Simulation summary

a-Si3N4 with 4.3 NH2/nm² and 4.3 NH/nm², tetrakis(dimethylamido)molybdenum adsorbed on a full inhibitor layer of acetic acid (bound by AcOH + NH2* → C2H3O2* + NH3; 4.3 per nm²), less one molecule per cell,, 1.16 nm² cell, gas at 10 Pa by transition-state theory on rev-vdW-DF2//r2SCAN+rVV10 (remark: not checked against measurements; one patch of a glass that a learned potential made; the slab has a lower form; with estimated vibrations) => log10 of the equilibrium fractional coverage by the intact molecule at 250 °C, ignoring reactions -9.1
Hf(NMe2)4/Pt(111), coverage 0.94 per nm², intact by rev-vdW-DF2 (remark: the same calculation in r2SCAN+rVV10 missed its lab check) => adsorption energy, negative when adsorption is favourable -3.52 eV
reaction SbH2I(g) + e⁻ → SbHI⁻(g) + H(g) by PBE0-D3(BJ)//ωB97X-D3(BJ) (remark: not checked against measurements) => thermochemical onset at 0 K 0.84 eV
Ti(N(CH3)2)Cl adsorbed on Al-terminated γ-TiAl(110) by rev-vdW-DF2 (remark: this method missed its lab check) => formation energy E_f with respect to solid titanium and gaseous CH4, NH3, HCl and H2 -1.39 eV
decomposition of adsorbed SiHBr3 to adsorbed SiBr3 and adsorbed H on silicon-terminated TiSi(210) (indexed with b < c < a) by RPBE//rev-vdW-DF2 (remark: it probably has a faster way to split) => energy barrier for the surface reaction from the adsorbed initial state 0.02 eV, apparent activation energy relative to the gas-phase reactant -0.44 eV
amorphous Al2O3 with 7.2 OH per nm², bis(ethylbenzene)molybdenum adsorbed on a full inhibitor layer of aniline (bound by aniline + OH* → C6H6N* + H2O; 4.5 per nm²), less one molecule per cell,, 1.11 nm² cell, gas at 10 Pa by transition-state theory on r2SCAN+rVV10 (remark: not checked against measurements; one patch of a glass that a learned potential made; the slab has a lower form; with estimated vibrations) => log10 of the equilibrium fractional coverage by the intact molecule at 250 °C, ignoring reactions -6.9
SiO2/Si0.75Ge0.25(001) strained to Si, Si dangling bond (backed by two Si and one Ge, a centre of the Pb family) near the interface, 0.9 Å into the Si0.75Ge0.25 from interface 1 by r2SCAN meta-GGA (remark: one site in one model; the same calculation in HSE06 failed its lab check on Si and SiC) => defect transition level (0/-1) above EV of Si0.75Ge0.25 0.33 eV
pristine Cu(111), tetrakis(dimethylamido)hafnium adsorbed on a full inhibitor layer of ethanol (bound by EtOH → C2H5O* + ½ H2; 4.7 per nm²), 1.48 nm² cell, gas at 10 Pa by transition-state theory on rev-vdW-DF2//r2SCAN+rVV10 (remark: not checked against measurements; with estimated vibrations) => log10 of the equilibrium fractional coverage by the intact molecule at 250 °C, ignoring reactions -10.9
polar o-Hf0.5Zr0.5O2 with 6.25% of the cations replaced by Gd and 1.56% of the O sites left vacant as compensation, (111) film at +1% biaxial strain, one quasi-random Hf15Zr15Gd2O63 cell, uniform polarization reversal with oxygen crossing the cation planes, through Pbcm by HSE06 on r2SCAN+rVV10 geometries (remark: not checked against measurements) => ferroelectric switching barrier 176.2 meV per formula unit
reaction Ta((CH3)3CN)(N(CH3)2)2N* → Ta((CH3)3CN)(N(CH3)2)N* + N(CH3)2* on N-terminated ε-TaN(10-11) by optB88-vdW//rev-vdW-DF2 (remark: this method puts whole depositions too far uphill) => reaction energy E_rxn, non-interacting separate adsorbates -0.84 eV
Rh2Si (111) surface (space group #62), outer planes as cut: Rh/Rh/Si/Si at depths of 0.0/0.2/0.8/1.0 Å, axes: 5.5 × 3.9 × 7.4 Å by RPBE//rev-vdW-DF2 (remark: not checked against measurements) => γ_surf (at mid-range chemical potentials) 1.81 J/m^2
aqueous [Ni(OH)2(H2O)4]⁺/[Ni(OH)2(H2O)4] redox couple by ωB97M-V/SMD//B3LYP-D4 with 12 explicit outer waters (remark: the method's mean absolute error on like measurements is 0.19 V) => standard half-cell reduction potential versus SHE 1.86 V
methyl-terminated OSG (SiCOH) with Me/Si ≈ 0.67 (Si27C18O45H54 cell), one HCl molecule by r2SCAN+rVV10 (remark: not checked against measurements; the glass is a bond-switching model; in some cells one of the path's saddles is unconfirmed, so the barrier may be too low, or a lower path may be missing, or the top is approximate, as no saddle converged, or what the saddle joins is unconfirmed) => overall permeation barrier along the optimal minimum-energy path (MEP) through the glass, referenced to the isolated gas species (5-cell median) 0.04 eV, ZPE-corrected permeation barrier (highest point on the lowest-barrier path through the glass, relative to the free gas, median of 5 cells) 0.08 eV, 5-cell median of the bottleneck energy on the easiest diffusion path through the glass, relative to the most stable site 0.48 eV, activation energy for diffusion with ZPE correction (peak of the most favourable route through the glass, measured from the lowest-energy site, median across 5 cells) 0.47 eV
a-SiO2 with a surface OH coverage of 4.1 per nm², reaction O-H* + Mo(NMe2)4 → O-Mo(NMe2)3* + HNMe2 (Mo(NMe2)4 = tetrakis(dimethylamido)molybdenum) at a full inhibitor layer of acetic acid (bound by AcOH + OH* → C2H3O2* + H2O; 3.4 per nm²), less one molecule per cell,, 1.45 nm² cell by r2SCAN+rVV10 (remark: not checked against measurements; from a constrained structure, not a true saddle; one patch of a glass that a learned potential made; the slab has a lower form) => apparent activation energy relative to the separated reactants -0.58 eV, activation energy from the adsorbed state 0.17 eV
aqueous cleavage of the In-O bond of In(OH)2(H2O)-OSn(OH)3 (a cluster model of an oxide of In, Ga, Zn or Sn, such as IGZO or ITO) by water, 3 further explicit waters, in pure water, hydrolysis by ωB97M-V/C-PCM//B3LYP-D4 (remark: this method missed its lab check; the metal has fewer neighbors than in many solids, so may react far more easily than its film; the metal may hold too few waters; ωB97M-V's barriers on metals are below measured ones; forms with a further bridge, which can be much lower, were left out) => largest free energy barrier at 25 °C measured from the reactants or any preceding minimum 48.4 kJ mol⁻¹, log10 of the Eyring rate constant per bond (s⁻¹) in pure water at 25 °C 4.3
Si-I, Ge–Se defect pair (Ge_Si–Se_Si), charge 0, atom: Ge with 3 Si at 2.36 to 2.37 Å and 1 Se at 2.68 Å, part of the defect by PBEsol ΔSCF on r2SCAN geometries (remark: such values missed their lab check; one k-point can split like atoms by about 0.3 eV; less sure, as charge may have moved towards the hole) => Ge 2p core-level binding energy shift relative to substitutional Ge on the Si site in charge state 0 -0.06 eV